1. sodium aluminum selenide NaAlSe2 (I-42d): MACE-MPA-0 (machine-learned potential) (remark: without LO-TO splitting) highest-frequency Γ mode without LO–TO splitting 355 cm^-1
2. ZrWTi2Si4 (Pmmm): GGA-PBEsol density of states within about 0.2 eV of the Fermi energy 0.620 states/eV per atom
3. Ca2VRh3 (R-3m): r²SCAN density of states within about 0.4 eV of the Fermi energy 0.700 states/eV per atom
4. Rh4Co6NiRu intermetallic (P-1): PET-OMat-S (machine-learned potential) V/N 12.3 Å3/atom
5. GaAlNBi (Pmn21): r2SCAN+D3(BJ) spectral reflectance at 589 nm 48.65 %, refractive index at 589 nm 2.087, imaginary refractive index (589 nm) 2.594, refractive index at 193 nm 1.305, imaginary refractive index (193 nm) 1.861
6. Sn5S2Se2Te (R3m), under 2 GPa: SevenNet-0 (machine-learned potential) V/N 26.8 Å3/atom
7. TaPd2Al intermetallic (P63/mmc): PET-OMAD-S (machine-learned potential) V/N 15.8 Å3/atom
8. Sr2Ca2AsBiO (I4mm), (110)-plane biaxial strain: +3%: HSE (remark: doubtful) imaginary refractive index (589 nm) 0.194